DFT results

crystal	space group	method	permittivity at 633 nm (ε1)	permittivity at 633 nm (ε2)
tetragonal ScHfZnGa	P4mm, tetragonal	r2SCAN meta-GGA	-1.9	33